Simulation summary

When YBiO4 (P21/c) is calculated with DFT-r2SCAN, the magnetic moment per atom is 0.0 μ_B/atom.